{"formula": "(ClO2)BF4", "sg": "Cc", "xc": "HSE06", "theoretical least direct gap [eV]": 4.06, "theoretical band gap with spin-orbit coupling [eV]": 4.06}
{"formula": "Rb3Co2F7", "sg": "I4/mmm", "xc": "HSE06", "theoretical least direct gap [eV]": 5.13}
{"formula": "KInTi2O6", "sg": "C2/c", "xc": "r²SCAN", "theoretical least direct gap [eV]": 4.30}
{"formula": "Cu2HfSe3", "sg": "C2/m", "xc": "r²SCAN", "theoretical least direct gap [eV]": 0.81, "theoretical band gap with spin-orbit coupling [eV]": 0.70}
{"formula": "FeF3", "sg": "Fd-3m", "xc": "HSE06", "theoretical least direct gap [eV]": 4.88}
{"formula": "Ba2CaRhO6", "sg": "Fm-3m", "xc": "HSE06", "theoretical least direct gap [eV]": 1.13}
{"formula": "Np2O2Se", "sg": "P-3m1", "xc": "HSE06", "theoretical least direct gap [eV]": 2.01}
{"formula": "Na4Mn2(P2O7)F6", "sg": "P2/c", "xc": "HSE06", "theoretical least direct gap [eV]": 3.51}
{"formula": "RbH3Te", "sg": "Pnnm", "xc": "HSE06", "theoretical least direct gap [eV]": 1.57, "theoretical band gap with spin-orbit coupling [eV]": 1.17, "theoretical least direct gap with spin-orbit coupling [eV]": 1.49}
{"formula": "HfZr3O8", "sg": "P-1", "xc": "GW (G0W0 from r²SCAN)", "theoretical least direct gap [eV]": 5.75, "quasiparticle weight at valence top": 0.77, "quasiparticle weight at conduction bottom": 0.82, "theoretical band gap with spin-orbit coupling [eV]": 5.69, "theoretical least direct gap with spin-orbit coupling [eV]": 5.75}
{"formula": "K2LiMgCl5", "sg": "Cmc21", "xc": "HSE06", "theoretical least direct gap [eV]": 6.31, "theoretical band gap with spin-orbit coupling [eV]": 6.31}
{"formula": "RaAl2S4", "sg": "Cccm", "xc": "HSE06", "theoretical least direct gap [eV]": 4.88, "theoretical band gap with spin-orbit coupling [eV]": 4.82, "theoretical least direct gap with spin-orbit coupling [eV]": 4.82}
{"formula": "ScPuBr5", "sg": "P21/m", "xc": "HSE06", "theoretical least direct gap [eV]": 0.41}
{"formula": "La(BF4)3", "sg": "P63/m", "xc": "r²SCAN", "theoretical least direct gap [eV]": 6.37}
{"formula": "SrNiUSe3", "sg": "Cmcm", "xc": "HSE06", "theoretical least direct gap [eV]": 1.02}
{"formula": "Na2BiPuS4", "sg": "P2/m", "xc": "HSE06", "theoretical least direct gap [eV]": 2.29}
{"formula": "Na2Cu3O4", "sg": "C2/m", "xc": "HSE06", "theoretical least direct gap [eV]": 2.83}
{"formula": "Ti2CoRhBi2", "sg": "Pm", "xc": "HSE06", "theoretical least direct gap [eV]": 1.04, "theoretical band gap with spin-orbit coupling [eV]": 0.89, "theoretical least direct gap with spin-orbit coupling [eV]": 0.99}
{"formula": "CaGeI4", "sg": "C2/m", "xc": "r²SCAN+rVV10", "theoretical least direct gap [eV]": 2.69, "theoretical band gap with spin-orbit coupling [eV]": 2.47}
{"formula": "Na2CaOsCl8", "sg": "P2/m", "xc": "HSE06", "theoretical least direct gap [eV]": 1.88}
{"formula": "La3NdO4Se3", "sg": "Amm2", "xc": "HSE06", "remark": "4f levels left out", "theoretical least direct gap [eV]": 2.32}
{"formula": "Sr2CdIrO6", "sg": "P21/c", "xc": "HSE06", "theoretical least direct gap [eV]": 2.05}
{"formula": "V3SeI3Br4", "sg": "P1", "xc": "HSE06", "theoretical least direct gap [eV]": 1.58, "theoretical band gap with spin-orbit coupling [eV]": 1.39}
{"formula": "K3MoF6", "sg": "Fm-3m", "xc": "r²SCAN+U", "theoretical least direct gap [eV]": 3.70}
{"formula": "Na2Sr7Al6F34", "sg": "C2/m", "xc": "HSE06", "theoretical least direct gap [eV]": 9.53, "theoretical band gap with spin-orbit coupling [eV]": 9.53}
{"formula": "CuCoS2", "sg": "R-3m", "xc": "HSE06", "theoretical least direct gap [eV]": 2.53, "theoretical band gap with spin-orbit coupling [eV]": 1.27}
{"formula": "HgCrIrO6", "sg": "C2", "xc": "HSE06", "theoretical least direct gap [eV]": 0.69}
{"formula": "Na3Cd2FeO6", "sg": "C2/m", "xc": "HSE06", "theoretical least direct gap [eV]": 1.97}
{"formula": "BaCeAgSe2S", "sg": "Cmcm", "xc": "HSE06", "theoretical least direct gap [eV]": 2.33}
{"formula": "LiNi(CO3)(SO4)", "sg": "P21", "xc": "HSE06", "theoretical least direct gap [eV]": 2.14}
{"formula": "LiCo(SO4)F", "sg": "P-1", "xc": "HSE06", "theoretical least direct gap [eV]": 4.97}
{"formula": "PrGdAg2O4", "sg": "P-3m1", "xc": "HSE06", "remark": "4f levels left out", "theoretical least direct gap [eV]": 3.92}